{"compound": "zirconium tungsten telluride (ZrWTe4)", "space_group": "Pc, No. 7", "method": "r2SCAN meta-GGA", "average distance from the Te site to its first coordination shell [Å]": 3.054}